[AM05] monoclinic YScGe2 [#6]: density of states within about 0.4 eV of the Fermi energy = 0.525 states/eV per atom, ScGe–YGe mixing energy (Cmcm endmembers as reference) = 27.10 meV atom⁻¹
[DFT-PBEsol] tetragonal Mg2YSi2 [#123]: density of states within about 0.4 eV of the Fermi energy = 0.327 states/eV per atom
[r2SCAN+rVV10] TaCo5 [Cmmm]: density of states within about 0.4 eV of the Fermi energy = 0.721 states/eV per atom, spin polarization near the Fermi level = -55.38 %, maximum local spin moment = 1.734 μB
[DFT (r2SCAN)] monoclinic In4N2PAs [#8]: density of states within about 0.4 eV of the Fermi energy = 0.124 states/eV per atom
[r2SCAN-L] NbMo3 [Immm]: density of states within about 0.4 eV of the Fermi energy = 0.558 states/eV per atom
[DFT (r2SCAN)] triclinic Zr4W [#2]: density of states within about 0.4 eV of the Fermi energy = 1.184 states/eV per atom
[DFT (r2SCAN)] Sc3Hf2ZrNi6 [C2/m]: density of states within about 0.4 eV of the Fermi energy = 0.788 states/eV per atom, frequency of the highest optical mode at Γ in the computed cell = 239.8 1/cm
[DFT (r2SCAN)] tetragonal Ti2CuAl2 [#107]: density of states within about 0.4 eV of the Fermi energy = 0.649 states/eV per atom, frequency of the highest optical mode at Γ in the computed cell = 347.4 1/cm
[DFT (LDA)] Zr2HfNbSe8 [C2/m], +2% biaxial strain in the (100) plane, other dimensions held: density of states within about 0.4 eV of the Fermi energy = 0.387 states/eV per atom
[BLYP] monoclinic HfTi5Mo2Ga4 [#12], (001) in-plane biaxial strain of +2.4%: density of states within about 0.4 eV of the Fermi energy = 0.688 states/eV per atom
[r2SCAN+D3(BJ)] trigonal WTiSe3Te [#156], (0001) in-plane biaxial strain of -4.5%: density of states within about 0.4 eV of the Fermi energy = 0.369 states/eV per atom, ΔE vs. the undeformed cell = 46.35 meV atom⁻¹, direction-averaged in-plane stress σip (positive for tension) = -7.508 GPa
[DFT-PBEsol] HfAuAgZn [Imm2]: density of states within about 0.4 eV of the Fermi energy = 0.379 states/eV per atom
[DFT (r2SCAN)] rhombohedral Sn2MoSiO6 [#146]: density of states within about 0.4 eV of the Fermi energy = 0.284 states/eV per atom, spin polarization near the Fermi level = 100 %, maximum local spin moment = 1.714 μB
[r2SCAN+D3(BJ)] monoclinic CaMgAu2 [#12]: density of states within about 0.4 eV of the Fermi energy = 0.418 states/eV per atom
[rVV10] tetragonal TiZr2Zn3 [#123]: density of states within about 0.4 eV of the Fermi energy = 0.645 states/eV per atom
[HSE03] orthorhombic Ba2Y2AsP [#74]: density of states within about 0.4 eV of the Fermi energy = 0.739 states/eV per atom
[DFT (r2SCAN)] monoclinic Ca2IrPtZn [#8]: density of states within about 0.4 eV of the Fermi energy = 0.337 states/eV per atom, frequency of the highest optical mode at Γ in the computed cell = 235.7 1/cm
[hybrid DFT (HSE06)] MgAu4Sn [F-43m]: density of states within about 0.4 eV of the Fermi energy = 0.267 states/eV per atom
[rev-vdW-DF2] PtCu3 [Pm-3m]: density of states within about 0.4 eV of the Fermi energy = 0.469 states/eV per atom
[DFT (r2SCAN)] orthorhombic ZrCu2Si2 [#69]: density of states within about 0.4 eV of the Fermi energy = 0.234 states/eV per atom
[revTPSS] tetragonal Ti6MoWCo4 [#139]: density of states within about 0.4 eV of the Fermi energy = 0.936 states/eV per atom
[WC] tetragonal BaCa4Mg [#123]: density of states within about 0.4 eV of the Fermi energy = 1.173 states/eV per atom
[hybrid DFT (HSE06)] tetragonal PtSi [#129]: density of states within about 0.4 eV of the Fermi energy = 0.113 states/eV per atom
[WC] rock salt LuSe [#225]: density of states within about 0.4 eV of the Fermi energy = 0.457 states/eV per atom